DFT results

RuAsTe (space group No. 14) / r2SCAN / mean Bader charge (Ru): 0.00 e / mean Bader charge (As): -0.03 e / mean Bader charge (Te): 0.04 e
YNi2Al5 (space group No. 139) / r2SCAN / mean Bader charge (Y): 1.28 e / mean Bader charge (Ni): -2.32 e / mean Bader charge (Al): 0.67 e
K3NpF6 (space group P21/c) / r²SCAN+U / mean Bader charge (K): 0.89 e / mean Bader charge (Np): 2.31 e / mean Bader charge (F): -0.83 e
KLi4NbO5 (space group No. 2) / r2SCAN / mean Bader charge (K): 0.84 e / mean Bader charge (Li): 0.88 e / mean Bader charge (Nb): 2.78 e / mean Bader charge (O): -1.43 e
Hf2Fe3Pt (space group No. 194) / r2SCAN / mean Bader charge (Hf): 1.45 e / mean Bader charge (Fe): -0.32 e / mean Bader charge (Pt): -1.92 e
PdAu2Zn (space group No. 123) / r2SCAN / mean Bader charge (Pd): -0.10 e / mean Bader charge (Au): -0.28 e / mean Bader charge (Zn): 0.67 e
TlMnHfS3 (space group No. 63) / r2SCAN / mean Bader charge (Tl): 0.65 e / mean Bader charge (Mn): 0.99 e / mean Bader charge (Hf): 2.06 e / mean Bader charge (S): -1.23 e
B2 ScCu (space group Pm-3m) / r2SCAN / mean Bader charge (Sc): 1.49 e / mean Bader charge (Cu): -1.49 e
NaPbInCl6 (space group P-31c) / r²SCAN+rVV10 / mean Bader charge (Na): 0.88 e / mean Bader charge (Pb): 1.39 e / mean Bader charge (In): 1.76 e / mean Bader charge (Cl): -0.67 e
Rb4PtP2 (space group No. 166) / r²SCAN+rVV10 / mean Bader charge (Rb): 0.74 e / mean Bader charge (Pt): -0.81 e / mean Bader charge (P): -1.08 e
C10H4Cl5NO2S (space group P-1) / r²SCAN+rVV10 / mean Bader charge (C): 0.08 e / mean Bader charge (H): 0.10 e / mean Bader charge (O): -0.51 e / mean Bader charge (N): 0.29 e / mean Bader charge (S): 0.40 e / mean Bader charge (Cl): -0.17 e
W4MoO12 (space group No. 1) / r²SCAN+U / mean Bader charge (W): 2.93 e / mean Bader charge (Mo): 2.29 e / mean Bader charge (O): -1.17 e